DFT results

When the (10-11) surface of SrAuP [P63/mmc] is calculated with r2SCAN, the WF is 2.44 eV. We ran r2SCAN on HfMn<sub>3</sub>Co<sub>3</sub>Ru (01-12) [R-3m] and found that its WF is 4.15 eV. When Ti<sub>6</sub>Mo<sub>2</sub>Ge (10-11) [R-3] is calculated with r2SCAN, the WF is 3.77 eV. We ran r2SCAN on the (101) surface of LiTaNb2N4 [Pnnm] and found that its WF is 3.47 eV. We ran r2SCAN on ScW<sub>2</sub>Re<sub>2</sub>C<sub>4</sub> (01-11) [P-3m1] and found that its WF is 4.31 eV. We ran r2SCAN on the (211) surface of MnFe2 [Fd-3m] and found that its WF is 3.96 eV. We ran r2SCAN on Nb<sub>2</sub>Mn<sub>3</sub>Si (0001) [P6<sub>3</sub>/mmc] and found that its WF is 3.98 eV. When MnCu<sub>2</sub> (0 0 1) [P4/nmm] is calculated with r2SCAN, the WF is 4.24 eV. We ran PBEsol on MgV<sub>2</sub>B<sub>6</sub> (30-34) [P6<sub>3</sub>/mmc] and found that its WF is 4.53 eV. When Zr<sub>3</sub>TaTc<sub>4</sub>C<sub>4</sub> (1 0 0) [Pma2] is calculated with r2SCAN, the WF is 4.05 eV. We ran r2SCAN on Cr<sub>5</sub>Te<sub>6</sub> (11-20) [P-31m] and found that its WF is 5.00 eV. When Fe<sub>5</sub>Co<sub>2</sub> (21-37) [R-3m] is calculated with r2SCAN, the WF is 4.17 eV. We ran PBEsol on MnP-type PtGe (2 1 0) and found that its WF is 4.95 eV. When Sr<sub>2</sub>NiPd<sub>6</sub> (0001) [R-3m] is calculated with r2SCAN, the WF is 4.96 eV. When MnPd<sub>2</sub> (0001) [P-3m1] is calculated with r2SCAN, the WF is 4.56 eV. When Sr<sub>2</sub>NiPd<sub>3</sub> (11-23) [R-3m] (nonmagnetic calculation) is calculated with r2SCAN, the WF is 2.98 eV. We ran r2SCAN on WRe<sub>3</sub> (2 0 1) [P4<sub>2</sub>/mmc] and found that its WF is 4.72 eV. We ran r2SCAN+rVV10 on CaMgAg<sub>2</sub>Bi<sub>2</sub> (1 0 0) [P2<sub>1</sub>/m] and found that its WF is 3.43 eV. We ran r2SCAN on Ti<sub>2</sub>V<sub>3</sub>N<sub>5</sub> (1 0 0) [C2/m] and found that its WF is 3.36 eV. When LaPd<sub>5</sub> (21-31) [P6/mmm] is calculated with r2SCAN, the WF is 4.27 eV. We ran r2SCAN on Fe<sub>4</sub>Ir (1 2 0) [I4/m] and found that its WF is 3.91 eV. We ran r2SCAN on Hf<sub>2</sub>ZrNi<sub>9</sub> (10-10) [P6<sub>3</sub>/mmc] (nonmagnetic calculation) and found that its WF is 3.96 eV. We ran r2SCAN on RuRe<sub>2</sub>O<sub>6</sub> (3 1 0) [Pbcn] and found that its WF is 5.43 eV. When Nb<sub>11</sub>B<sub>2</sub>N<sub>5</sub> (1 3 0) [Pmn2<sub>1</sub>] is calculated with PBEsol, the WF is 3.73 eV.